Computed values

| formula | space group | theory | result |
|---|---|---|---|
| NbZrN | P4/nmm, tetragonal | r²SCAN | net spin moment 0.00 μB/atom |
| ScCrO<sub>4</sub>H<sub>2</sub> | Cc, monoclinic | r²SCAN | transport spin polarization for the optimal current direction 0.0 %; maximum altermagnetic spin splitting 0.00 eV; average altermagnetic spin splitting 0.000 eV; E(lowest non-altermagnetic order) − E(lowest altermagnetic order) -4.5 meV per magnetic atom |